- GaN (gallium nitride), point defect Mn_Ga, net spin 3 μB at charge +1 and 4 μB at charge 0: HSE06 + one-dimensional multiphonon theory (remark: from an extrapolated curve; such values missed their lab check badly, and real capture can be far faster) direct multiphonon capture cross-section at 300 K (hole capture at charge 0) 1.4e-14 cm², direct multiphonon capture cross-section at 150 K (hole capture at charge 0) 1.7e-14 cm², direct multiphonon capture cross-section at 450 K (hole capture at charge 0) 1.3e-14 cm², direct multiphonon capture coefficient at 300 K (hole capture at charge 0) 1.4e-07 cm³/s, activation energy of the capture cross-section near 300 K (hole capture at charge 0) -0.01 eV
- monoclinic HfO2 (P21/c), vacancy of O, on the O site with 4 Hf neighbours at a mean 2.20 Å, net spin 1 μB at charge -1 and 2 μB at charge -2: HSE06 + one-dimensional multiphonon theory (remark: the spin is unsure; from an extrapolated curve; such values missed their lab check badly, and real capture can be far faster) direct multiphonon capture cross-section at 300 K (electron capture at charge -1) 4.8e-18 cm², direct multiphonon capture cross-section at 150 K (electron capture at charge -1) 1e-19 cm², direct multiphonon capture cross-section at 450 K (electron capture at charge -1) 2.8e-17 cm², direct multiphonon capture coefficient at 300 K (electron capture at charge -1) 4.5e-11 cm³/s, activation energy of the capture cross-section near 300 K (electron capture at charge -1) 0.13 eV
- 4H-silicon carbide, point defect Mn_Si, on the quasi-cubic site of Si, net spin 3 μB at charge 0 and 4 μB at charge -1: HSE06 + one-dimensional multiphonon theory (remark: from an extrapolated curve; other routes probably dominate; such values missed their lab check badly, and real capture can be far faster) direct multiphonon capture cross-section at 300 K (electron capture at charge 0) 4e-21 cm², direct multiphonon capture cross-section at 150 K (electron capture at charge 0) 3.2e-21 cm², direct multiphonon capture cross-section at 450 K (electron capture at charge 0) 8.8e-21 cm², direct multiphonon capture coefficient at 300 K (electron capture at charge 0) 8e-14 cm³/s, activation energy of the capture cross-section near 300 K (electron capture at charge 0) 0.03 eV, direct multiphonon capture cross-section at 300 K (hole capture at charge -1) 3.7e-19 cm²
- β-silicon nitride, point defect Se_N, on the N site with 3 Si neighbours at a mean 1.74 Å, net spin 0 μB at charge -1 and 1 μB at charge -2, in a metastable form at charge -1: r2SCAN + one-dimensional multiphonon theory with HSE06 coupling (remark: it has rearranged away from the named sites; one charge is never the lowest (negative U); from an extrapolated curve; such values missed their lab check badly, and real capture can be far faster) direct multiphonon capture cross-section at 300 K (electron capture at charge -1) 2.2e-17 cm²
- monoclinic InGaZnO4 (IGZO) (P2/m), V_O–Li_Zn pair, with its cations ordered, on the O site with 3 In + 1 Zn neighbours at a mean 2.12 Å, net spin 0 μB at charge +1 and 1 μB at charge 0, in a metastable form at charge +1: r2SCAN + one-dimensional multiphonon theory with HSE06 coupling (remark: one charge is never the lowest (negative U); one charge would lose its carrier to a band; such values missed their lab check badly, and real capture can be far faster) direct multiphonon capture cross-section at 300 K (hole capture at charge 0) 1.3e-19 cm²
- diamond cubic Si (Fd-3m), interstitial Cl, net spin 0 μB at charge +1 and 1 μB at charge 0: HISS + one-dimensional multiphonon theory with HSE06 coupling (remark: depends on the cell's size; from an extrapolated curve; near or past the s-wave limit, so it only shows fast capture; depends on where the coupling is taken; such values missed their lab check badly, and real capture can be far faster) direct multiphonon capture cross-section at 300 K (electron capture at charge +1) 2.8e-13 cm²